DFT results

Formula	Space group	Case	Functional	Remark	Result
gas-phase negative ion formation via e⁻ + CoCl₂ → CoCl + Cl⁻	-	-	r2SCAN-D4//ωB97X-D3(BJ)	not checked against measurements	thermodynamic energy threshold E_thr at 0 K 0.77 eV
amorphous oxide of Ga and Zn in the atomic ratio 5:1	-	Zn atom (neighbours O at 1.94, 2.01, 2.06, 2.10 and 2.22 Å; nearest metal Zn at 2.79 Å; 2.58 Å from the defect) at interstitial H (charge +1; as a hydroxyl; nearest metals Ga at 2.5 Å, Zn at 2.6 Å, Ga at 2.8 Å, Ga at 3.4 Å and Zn at 3.5 Å)	r2SCAN	not checked against measurements; a learned potential made the glass; includes a lasting rearrangement of the glass; without the cell's charged background, about 0.2 eV higher per unit of positive charge; with the core hole its sign may differ	Zn 1s BE shift (initial state only) vs. mean Zn BE of the defect-free film -0.32 eV; Zn 1s binding energy shift without final-state effects, relative to the same atom in the absence of the defect -0.43 eV
a-SiO₂ slab with 4.1 surface OH per nm²	-	MoF6 adsorbed on a full inhibitor layer of ethanol (bound by EtOH + OH* → C2H5O* + H2O; 3.4 per nm²), less one molecule per cell,, 1.45 nm² cell	transition-state theory on optB88-vdW//r2SCAN+rVV10	not checked against measurements; one patch of a glass that a learned potential made; the slab has a lower form; with estimated vibrations	base-10 logarithm of the rate constant for desorption of the intact molecule in s⁻¹ at 250 °C 12.5
otherwise hydrogen-covered silicon (001)-(2×1) surface with SB steps in the rebonded configuration	-	reaction Ge2H6(g) → GeH3* + GeH3* (dissociative adsorption) at the two atoms of the upper terrace's last dimer (bare Si and bare Si), 4.73 nm² cell	transition-state theory on rev-vdW-DF2//r2SCAN+rVV10	r2SCAN+rVV10 missed its lab check on barriers	log10 of the rate coefficient in s⁻¹ for crossing the barrier out of the adsorbed state at 800 °C 10.5; log10 of the rate coefficient in s⁻¹ for crossing the barrier out of the adsorbed state at 1000 °C 10.8
NHN(ads) → N₂(ads) + H(ads) on the Cu(111) surface	-	-	harmonic transition-state theory on r2SCAN+rVV10//rev-vdW-DF2	the same calculation in rev-vdW-DF2 missed its lab check on barriers; the saddle is mainly another motion than the bond's breaking	log10 of the forward rate constant in s⁻¹ at 200 °C 9.3; log10 of the forward rate constant in s⁻¹ at 300 °C 10.1; log10 of the forward rate constant in s⁻¹ at 400 °C 10.6; base-10 logarithm of the per-site reverse rate constant in s⁻¹ at 300 °C and unit coverages -6.6
SrAu₃Ge	P4/nmm	r2SCAN structure	r2SCAN	-	⟨vF⟩ 7.95 ×10⁵ m/s
interstitial O near the interface of amorphous Al2O3 on amorphous InGa3Zn2O8	-	6.4 Å into the amorphous InGa3Zn2O8 from interface 2, bonded to 1 O at charge +2, bonded to 1 Ga + 2 In + 1 Zn at charge -2	HISS	one site in one model; the defect moves or rebonds away from this site; the same calculation in HSE06 missed its lab check	U_eff (q = +1) 0.25 eV; U_eff (q = 0) 1.31 eV; U_eff (q = -1) -1.28 eV
a-InGaZnO₄ at a low density of 4.75 g/cm³	-	H atom (neighbours Zn at 1.71 Å (which has 4 O), In at 1.81 Å (4 O); nearest O at 2.57 and 2.68 Å) at interstitial H (charge -1; as H on metal; nearest metals Zn at 1.7 Å, In at 1.8 Å, Zn at 2.9 Å, In at 3.2 Å and Ga at 3.3 Å)	r2SCAN	such values missed their lab check, which had only other elements; a learned potential made the glass; usually not the lowest form at this charge	²H QCC (C_Q) 0.061 MHz; electric-field-gradient (EFG) asymmetry η 0.36
3C-SiC	-	Hf on the C site (HfC), charge +2, Hf relaxed off the site, like an interstitial beside a vacancy, no free-carrier scattering, 1e20 defects/cm³	HSE06 (partly with r2SCAN force constants) + T-matrix and Boltzmann transport	the same calculation in r2SCAN missed its lab check on dopants that give free carriers; the defect's scattering is probably a little low; may not be converged in the phonon mesh; from a small supercell, whose images affect the defect strongly	lattice thermal conductivity κL at 300 K for a boundary mean free path of 20 nm 23.4 W/(m·K); lattice thermal conductivity κL at 300 K for a boundary mean free path of 100 nm 40.3 W/(m·K); lattice thermal conductivity κL at 300 K for a boundary mean free path of 1000 nm 55.2 W/(m·K)
amorphous oxide of In and Zn in the atomic ratio 5:1	-	In atom (bonded to 6 O; 3.99 Å from the defect) at an O vacancy holding one H (charge +1; as H on metal; the missing O was bonded to 3 In and 1 Zn; nearest metals In at 2.0 Å, Zn at 2.5 Å, In at 2.6 Å, In at 2.8 Å and In at 3.0 Å)	LAK on r2SCAN geometries	such values missed their lab check, which had only other elements; a learned potential made the glass	¹¹⁵In quadrupolar coupling constant C_Q -192 MHz
O vacancy with added H near the interface of La-doped HfO2/SiO2 on Si(001)	-	0.2 Å into the amorphous HfO2 from interface 2, the first interface of SiO2 with HfO2	r2SCAN	one site in one model; the passivant doesn't stay bonded at the defect; its depth differs with its charge; this method missed its lab check	O-H bond length, charge state +3 1.012 Å; harmonic wavenumber of the O-H stretching vibration for charge state +3 2764 cm⁻¹; anharmonic O-H stretch vibration wavenumber, q = +3 2218 cm⁻¹; harmonic vibrational frequency of the O-D stretch, charge +3 2012 cm⁻¹; O-D local vibrational mode (LVM) frequency with anharmonic correction, charge state +3 1735 cm⁻¹
gaseous WOS	-	name: oxosulfidotungsten	binary-encounter-Bethe (BEB) theory on Hartree-Fock orbitals with an ωB97M-V threshold	not checked against measurements; Hartree-Fock's electronic state may differ from DFT's; a ground state's spin is unsure; spin-contaminated	ionization rate constant Kiz for Maxwellian electrons at Te = 2 eV 5.4e-16 m³/s; ionization rate constant Kiz for Maxwellian electrons at Te = 3 eV 3.5e-15 m³/s; ionization rate constant Kiz for Maxwellian electrons at Te = 5 eV 1.9e-14 m³/s; ionization rate constant Kiz for Maxwellian electrons at Te = 10 eV 8.3e-14 m³/s